{"formula": "Zn2In3AlO8", "sg": "R-3m", "case": "neutral O interstitial, 28-atom cell, from the pure elements", "xc": "PBEsol", "formation energy E_f [eV]": 1.61}